First-principles data

Calculations on Ag<sub>6</sub>Zn<sub>5</sub>Al in Cmmm, No. 65 with r2SCAN yield an atomic volume of 15.6 Å³ per atom.
Calculations on TaNi<sub>4</sub>Cu in F-43m, No. 216 with r2SCAN yield a plasma frequency of 3.12 eV, a r.m.s. Fermi speed of 2.66 ×10⁵ m/s and a λ × ρ<sub>0</sub> of 14.3 ×10⁻¹⁶ Ω m².
Calculations on Ca<sub>2</sub>MgRhO<sub>6</sub> in P2<sub>1</sub>/c, No. 14 with r2SCAN yield a stiffness coefficient c<sub>11</sub> of 231 GPa, a stiffness coefficient c<sub>12</sub> of 109 GPa, a stiffness coefficient c<sub>13</sub> of 92.2 GPa, a stiffness coefficient c<sub>22</sub> of 232 GPa, a stiffness coefficient c<sub>23</sub> of 89.8 GPa and a stiffness coefficient c<sub>33</sub> of 259 GPa.
With r2SCAN shifted to the HSE06 gap+SOC, we obtain for NaPbAs in P6<sub>3</sub>mc, No. 186 a calculated absorption onset relative to the band gap of 0.35 eV, a photon energy hν at the 10 per micron onset of direct absorption of 1.54 eV, a direct-transition absorption coefficient α(589 nm) of 30 per μm and an ideal solar cell efficiency for a 0.5 μm thick absorber with direct absorption only of 0.1 %.
Calculations on CaRuAl<sub>4</sub>Si<sub>2</sub> in P4/mmm, No. 123 with r2SCAN yield an average interband contribution to Im(ε) in the 800–2500 nm range of 25.
With r2SCAN+U, we obtain for Ag<sub>2</sub>Cu<sub>3</sub>F<sub>8</sub> in P-1, No. 2 a VBM offset between the two spin channels of 0.06 eV and a conduction band edge splitting ΔE<sub>c</sub> between spin channels of 0.74 eV.
With r2SCAN, we obtain for Ti2IrAl in F-43m a ΔH<sub>f</sub> of -0.78 eV per atom.
Calculations on cubanite (CuFe<sub>2</sub>S<sub>3</sub>) with r2SCAN yield a mean Cu Bader volume of 13.5 Å³, a mean Fe Bader volume of 12.1 Å³ and a mean S Bader volume of 24.2 Å³.
Calculations on NiCu4Zn in C2/m with r2SCAN yield a real dielectric function ε<sub>1</sub>(633 nm) of -12 and an imaginary dielectric function ε<sub>2</sub>(633 nm) of 18.
Calculations on La<sub>3</sub>O<sub>3</sub>(AsO<sub>4</sub>) in C2/m, No. 12 with r2SCAN yield an electron DOS effective mass of 0.66 mₑ, a N<sub>c</sub> at room temperature of 1.3e+19 cm^-3, an energy separation to the next conduction band of 0.55 eV, an effective mass of holes of 6.2 mₑ, a DOS effective mass m*<sub>DOS</sub> (holes) of 9.4 mₑ and an effective density of states in the valence band at room temperature of 7.2e+20 cm^-3.
With r2SCAN, we obtain for Co<sub>2</sub>RhAl<sub>8</sub> in Immm, No. 71 a density of states at the Fermi level of 0.21 per eV per atom.
Calculations on Ca<sub>5</sub>Ni<sub>9</sub>P<sub>7</sub> in P-6, No. 174 with r2SCAN yield an average Bader charge of Ca of 1.38 e, an average Bader charge of Ni of -0.01 e and an average Bader charge of P of -0.97 e.
With r2SCAN+U, we obtain for AcVAsO<sub>6</sub> in P312, No. 149 an atomic volume of 13.0 Å³ per atom.
Calculations on Zr3NiRh2 in Cmmm with r2SCAN yield a modulus of rigidity of 26.8 GPa, an elastic modulus (E) of 76.2 GPa, a Poisson's coefficient ν of 0.42, a calculated density of 8.65 g/cm^3, a K of 165 GPa and a universal anisotropy factor A<sub>U</sub> of 1.2.
Calculations on Sc2MnFeGe2C in Cm with r2SCAN yield a ΔH<sub>f</sub> of -0.55 eV per atom.
Calculations on MgIn<sub>4</sub>Ga<sub>4</sub> in I4/mmm, No. 139 with r2SCAN yield a calculated bandgap of 0.00 eV.